InGa4P4Sb (No. 44), under biaxial strain of -1% in the (001) plane; HSE06; theoretical smallest direct gap 0.887 eV; energy relative to the unstrained cell 1.907 meV/atom; mean in-plane stress, positive in tension -1.286 GPa